Simulation summary

| compound | case | theory | remark | result |
|---|---|---|---|---|
| bare Rh(111) surface | C atom (in C2H5; bonded to 2 H and C, and to 2 Rh of the surface; one of 2 alike) of reacted GaEt3 (split into C2H5Ga (on Rh) and 2 × C2H5 (on Rh)), adsorbed at an areal density of 1.01/nm² | r²SCAN ΔSCF on r²SCAN+rVV10 geometries | its lab check passed, but had no case like this; other products may be lower | C 1s BE (vs. EF, one-point calibration to experiment) 283.88 eV |
| hydroxylated (-111) surface of monoclinic ZrO2 with 4.5 bridging OH groups per nm² | C atom (in C6H18N3O3Zr; bonded to 2 H, N and O) of the adsorbed product of the step O-Zr(NMe2)3* + O3 → O-Zr(NMe2)2(NMeCH2-OOOH)* (earlier: Zr(NMe2)4 binds at O-H and loses NMe2 as HNMe2), adsorbed at an areal density of 0.75/nm² | HSE06 ΔSCF on r²SCAN+rVV10 geometries | its lab check passed, but had no case like this; the product may have lower forms | C 1s core ionization energy (relative to the vacuum level of the surface with no adsorbate, calibrated using one experimental peak) 291.91 eV |
| pristine RuAl(110) | C atom (bonded to 3 F and C; one of 2 alike) of intact adsorbed hexafluoroacetylacetone (enol), adsorbed at an areal density of 1.00/nm² | r²SCAN ΔSCF on r²SCAN+rVV10 geometries | its lab check passed, but had no case like this | C 1s BE (vs. EF, one-point calibration to experiment) 291.54 eV |
| α-cristobalite SiO2(101) with 4.9 single silanols per nm² | C atom (in C9H17HfN2; bonded to H, 2 C and Hf; one of 5 alike) of the adsorbed product of the step O-H* + HfCp(NMe2)3 → O-Hf(C5H5)(NMe2)2* + HNMe2, coverage 0.61 per nm² | r²SCAN ΔSCF on r²SCAN+rVV10 geometries | its lab check passed, but had no case like this; the product may have lower forms | C 1s core ionization energy (relative to the vacuum level of the surface with no adsorbate, calibrated using one experimental peak) 290.25 eV |
| clean β-Si3N4(0001) surface | C atom (in C3H8Si; bonded to 2 H and Si, and to Si of the surface) of reacted SiMe3Cl (split into C3H8Si (on N and Si), H (on N) and Cl (on Si)), adsorbed at an areal density of 0.67/nm² | HSE06 ΔSCF on r²SCAN+rVV10 geometries | its lab check passed, but had no case like this; the surface is metastable, as it has a lower form; other products may be lower | C 1s core ionization energy (relative to the vacuum level of the surface with no adsorbate, calibrated using one experimental peak) 288.85 eV |
| pristine GaN(10-10) | C atom (in CH3; bonded to 3 H, and to Ga of the surface) of reacted SiMe3Cl (split into C2H6ClSi (on Ga and N) and CH3 (on Ga)), adsorbed at an areal density of 1.01/nm² | r²SCAN ΔSCF on r²SCAN+rVV10 geometries | its lab check passed, but had no case like this; other products may be lower | C 1s core ionization energy (relative to the vacuum level of the surface with no adsorbate, calibrated using one experimental peak) 288.47 eV |
| gaseous tricarbonyl(1,3-cyclohexadiene)ruthenium (Ru(chd)(CO)3) | C atom (bonded to H, 2 C and Ru; C-C 1.41 to 1.43 Å, C-Ru 2.19 Å; one of 2 alike), gas phase, single molecule | HSE06 ΔSCF on r²SCAN+rVV10 geometries | its lab check passed, but lacked some of these elements | binding energy Eb of the carbon 1s level with respect to the vacuum level on a scale anchored to one measured peak 290.94 eV; C 1s core-level shift with respect to C bound to 4 H atoms in gaseous CH4 0.10 eV |
| Ru(0001)-p(2×2)-O (θ = 1/4, hcp sites) | C atom (in C14H17Ru; bonded to 3 C and Ru; one of 2 alike) of the adsorbed product of the step Ru(EtCp)2 → C14H17Ru* + H* (Ru(EtCp)2 dissociates at a C-H bond of an ethyl's CH3), adsorbed at an areal density of 0.99/nm² | RPBE ΔSCF on r²SCAN+rVV10 geometries | its lab check passed, but had no case like this; the product may have lower forms; the hole is probably overscreened in this small cell | C 1s BE (vs. EF, one-point calibration to experiment) 284.79 eV |
| HfO2(-111) (monoclinic, fluorinated, F coverage 18.3 nm⁻²) | C atom (bonded to O and 2 C; one of 2 alike) of intact adsorbed acetylacetone (enol), adsorbed at an areal density of 0.76/nm² | r²SCAN ΔSCF on r²SCAN+rVV10 geometries | its lab check passed, but had no case like this; the surface is metastable, as it has a lower form; a bond of the surface opens | C 1s core ionization energy (relative to the vacuum level of the surface with no adsorbate, calibrated using one experimental peak) 294.84 eV |
| clean amorphous InGaZnO4 | C atom (bonded to O and W, and to O of the surface) of intact adsorbed W(CO)6, adsorbed at an areal density of 0.86/nm² | HSE06 ΔSCF on r²SCAN+rVV10 geometries | its lab check passed, but had no case like this; one small patch, and a learned potential made the glass; a bond of the surface opens; less sure, as electrons probably drifted into a level that the hole pulls down | C 1s core ionization energy (relative to the vacuum level of the surface with no adsorbate, calibrated using one experimental peak) 294.02 eV |
| gaseous tetramethoxozirconium (Zr(OMe)4) | C atom (bonded to 3 H and O; one of 4 alike), gas phase, single molecule | r²SCAN ΔSCF on r²SCAN+rVV10 geometries | its lab check passed, but lacked some of these elements | binding energy Eb of the carbon 1s level with respect to the vacuum level on a scale anchored to one measured peak 291.90 eV; C 1s core-level shift with respect to C bound to 4 H atoms in gaseous CH4 1.06 eV; initial-state contribution to the carbon 1s chemical shift from carbon with 4 bonded hydrogen neighbours in CH4 vapour 1.61 eV; final-state contribution to the C 1s core-level shift relative to C bonded to 4 H in gas-phase CH4 -0.55 eV |
| pristine (010) facet of Pnma NiSi (smallest lattice constant b) | C atom (bonded to H, C and S, and to Si of the surface) of intact adsorbed thiophene, adsorbed at an areal density of 0.89/nm² | PBEsol ΔSCF on r²SCAN+rVV10 geometries | its lab check passed, but had no case like this; the thin slab distorts; the surface is metastable, as it has a lower form | C 1s BE (vs. EF, one-point calibration to experiment) 284.97 eV |